{"formula": "BiMnO₄", "sg": "I4₁/amd, No. 141", "case": "(110) face, 10.2 Å film", "xc": "HLE16", "highest spin magnetic moment among all atomic sites [μB]": 2.754}
{"formula": "ScK₂CsP₂O₈", "sg": "P3̄m1, No. 164", "case": "K-site Sr, 1 in 4", "xc": "MVS", "highest spin magnetic moment among all atomic sites [μB]": 0.525}